Computed values

the gas-phase dissociation GaMe(tBu) → Ga(tBu) + CH3
functional: r²SCAN-D4//ωB97X-D3(BJ)
remark: not checked against measurements
bond dissociation energy at 0 K: 1.50 eV

gas-phase dissociation MgH(vinyl) → MgH + C2H3
functional: PBE0-D3(BJ)//ωB97X-D3(BJ)
remark: not checked against measurements
bond dissociation energy at 0 K: 2.88 eV

SnCl₂(OH) + OH dissociation channel of the isolated SnCl₂(OH)₂ molecule
functional: PBE0-D3(BJ)//ωB97X-D3(BJ)
remark: not checked against measurements
bond dissociation energy at 0 K: 3.49 eV

the gas-phase dissociation BH3(py) → BH2(py) + H, py: pyridine
functional: ωB97M-V//ωB97X-D3(BJ)
remark: not checked against measurements
bond dissociation energy at 0 K: 2.98 eV

gas-phase dissociation InH(NMe3) → InH + NMe3
functional: PBE0-D3(BJ)//ωB97X-D3(BJ)
remark: not checked against measurements
bond dissociation energy at 0 K: 0.53 eV

gas-phase dissociation Mo(cod)(CO)4 → Mo(cod)(CO)3 + CO, cod: 1,5-cyclooctadiene
functional: PBE0-D3(BJ)//ωB97X-D3(BJ)
remark: not checked against measurements
bond dissociation energy at 0 K: 1.63 eV

WCl₂ + Cl channel of gas-phase WCl₃ dissociation
functional: B2GP-PLYP-D3(BJ)//ωB97X-D3(BJ)
remark: not checked against measurements; a ground state's spin is unsure
bond dissociation energy at 0 K: 4.50 eV

gas-phase dissociation CH2SiMe3 → CH3Si(CH2)CH3 + CH3, parent molecule: trimethylsilylmethyl radical
functional: PBE0-D3(BJ)//ωB97X-D3(BJ)
remark: not checked against measurements
bond dissociation energy at 0 K: 2.36 eV

dissociation of gaseous IF into I and F atoms
functional: PBE0-D3(BJ)//ωB97X-D3(BJ)
remark: not checked against measurements
bond dissociation energy at 0 K: 2.62 eV

gas-phase dissociation MnCp(NH2) → Mn(NH2) + Cp
functional: ωB97M-V//ωB97X-D3(BJ)
remark: not checked against measurements; a ground state's spin is unsure
bond dissociation energy at 0 K: 3.49 eV

gas-phase dissociation TiCl3(OPh) → TiCl2(OPh) + Cl
functional: r²SCAN-D4//ωB97X-D3(BJ)
remark: not checked against measurements
bond dissociation energy at 0 K: 4.26 eV

WCl₂ + NH₂ dissociation channel of the isolated WCl₂(NH₂) molecule
functional: r²SCAN-D4//ωB97X-D3(BJ)
remark: not checked against measurements; a ground state's spin is unsure
bond dissociation energy at 0 K: 4.20 eV

the gas-phase dissociation PFBr2 → PFBr + Br
functional: PBE0-D3(BJ)//ωB97X-D3(BJ)
remark: not checked against measurements
bond dissociation energy at 0 K: 2.77 eV

gas-phase dissociation MoOCl(OEt) → MoO(OEt) + Cl
functional: ωB97M-V//ωB97X-D3(BJ)
remark: not checked against measurements
bond dissociation energy at 0 K: 4.36 eV

gas-phase dissociation TiMeF → TiF + CH3
functional: r²SCAN-D4//ωB97X-D3(BJ)
remark: not checked against measurements
bond dissociation energy at 0 K: 2.61 eV

the gas-phase dissociation BBr2I → BBr2 + I
functional: CCSD(T)//ωB97X-D3(BJ)
remark: not checked against measurements
bond dissociation energy at 0 K: 3.33 eV

WCl₂Br₂ + Br channel of gas-phase WCl₂Br₃ dissociation
functional: PBE0-D3(BJ)//ωB97X-D3(BJ)
remark: not checked against measurements
bond dissociation energy at 0 K: 2.13 eV

gas-phase dissociation SeCl(OEt) → Se(OEt) + Cl
functional: B2GP-PLYP-D3(BJ)//ωB97X-D3(BJ)
remark: not checked against measurements
bond dissociation energy at 0 K: 2.58 eV

PbO + O channel of gas-phase PbO₂ dissociation
functional: ωB97M-V//ωB97X-D3(BJ)
remark: not checked against measurements
bond dissociation energy at 0 K: 1.58 eV

gas-phase dissociation TaCl3(NEtMe) → TaCl2(NEtMe) + Cl
functional: PBE0-D3(BJ)//ωB97X-D3(BJ)
remark: not checked against measurements; a ground state's spin is unsure
bond dissociation energy at 0 K: 4.71 eV

gas-phase dissociation 4-NCC6H4NH2 → C7H4N (SMILES N#Cc1cc[c]cc1) + NH2, parent molecule: 4-aminobenzonitrile
functional: B2GP-PLYP-D3(BJ)//ωB97X-D3(BJ)
remark: not checked against measurements
bond dissociation energy at 0 K: 4.53 eV

HfO + I channel of gas-phase HfOI dissociation
functional: CCSD(T)//ωB97X-D3(BJ)
remark: not checked against measurements
bond dissociation energy at 0 K: 2.62 eV

Ru(OH) + OH dissociation channel of the isolated Ru(OH)₂ molecule
functional: r²SCAN-D4//ωB97X-D3(BJ)
remark: not checked against measurements
bond dissociation energy at 0 K: 4.08 eV

SnF₃(CO) + F channel of gas-phase SnF₄(CO) dissociation
functional: ωB97M-V//ωB97X-D3(BJ)
remark: not checked against measurements
bond dissociation energy at 0 K: 4.64 eV

the gas-phase dissociation AsBr3 → AsBr2 + Br
functional: B2GP-PLYP-D3(BJ)//ωB97X-D3(BJ)
remark: not checked against measurements
bond dissociation energy at 0 K: 2.52 eV

gas-phase dissociation AlHMe → AlH + CH3
functional: ωB97M-V//ωB97X-D3(BJ)
remark: not checked against measurements
bond dissociation energy at 0 K: 1.84 eV

gas-phase dissociation Ge(O)Me2 → Ge(O)Me + CH3
functional: r²SCAN-D4//ωB97X-D3(BJ)
remark: not checked against measurements
bond dissociation energy at 0 K: 2.58 eV

gas-phase dissociation BCl2(acac) → BCl2 + acac, acac: acetylacetonato
functional: PBE0-D3(BJ)//ωB97X-D3(BJ)
remark: not checked against measurements
bond dissociation energy at 0 K: 5.64 eV

gas-phase dissociation HfCp2(OH) → HfCp2 + OH
functional: B2GP-PLYP-D3(BJ)//ωB97X-D3(BJ)
remark: not checked against measurements; a ground state's spin is unsure
bond dissociation energy at 0 K: 5.56 eV

gas-phase dissociation Hf(tBu)Cl3 → Hf(tBu)Cl2 + Cl
functional: B2GP-PLYP-D3(BJ)//ωB97X-D3(BJ)
remark: not checked against measurements
bond dissociation energy at 0 K: 5.48 eV

gas-phase dissociation Si(iPr)F2 → Si(iPr)F + F
functional: CCSD(T)//ωB97X-D3(BJ)
remark: not checked against measurements
bond dissociation energy at 0 K: 5.22 eV

GaF(NH₂) + F channel of gas-phase GaF₂(NH₂) dissociation
functional: ωB97M-V//ωB97X-D3(BJ)
remark: not checked against measurements
bond dissociation energy at 0 K: 5.38 eV